Calculated properties

- diamond (C), S<sub>C</sub>, charge -1, spin 1/2, about C2v symmetry, nucleus: C with 4 C at 1.52 to 1.55 Å, 2.54 Å from the atom with the most spin, mean of 2 alike: DD-PBE0 on HSE06 geometries (remark: probably depends on the cell's size) isotropic ¹³C hyperfine coupling constant 25.8 MHz, ¹³C anisotropic hyperfine parameter b (A∥ = a + 2b) 0.62 MHz, ∫(ρ↑ − ρ↓) dV over the atom's Voronoi cell 0.010 electrons
- 4H-SiC, Ti<sub>Si</sub>-O<sub>C</sub> pair, 4H polytype, charge -1, spin 1/2, on the hexagonal site of C and the quasi-cubic site of Si, about Cs symmetry, nucleus: C with 3 Si at 1.84 to 1.86 Å and 1 Ti at 2.30 Å, 2.3 Å from the atom with the most spin: r2SCAN on HSE06 geometries (remark: in a test radical the isotropic part was over 25% off the all-electron value) isotropic ¹³C hyperfine coupling constant -8.12 MHz, ¹³C anisotropic hyperfine parameter b (A∥ = a + 2b) -0.56 MHz